{"compound": "thermal Rh ALD recipe on Rh(100) with Rh(HFAC)(CO)₂ dosed first and HCOOH second", "system": "doses: 10 Pa for 2 s then 100 Pa for 10 s, with 5 s purges, hfac: hexafluoroacetylacetonate", "method": "a mean-field microkinetic model on r2SCAN+rVV10//rev-vdW-DF2 (worse than guessing on published processes)", "remark": "this model missed its lab check; the model has no sink for the precursor's carbon, so any that stays limits growth; no growth of Rh, with solid C favoured; that may be false, as this functional puts deposition too far uphill", "net number of Rh atoms deposited per unit area per cycle at 100 °C [atoms/nm²]": 0.00, "net number of Rh atoms deposited per unit area per cycle at 200 °C [atoms/nm²]": 0.00, "net number of Rh atoms deposited per unit area per cycle at 300 °C [atoms/nm²]": 0.066}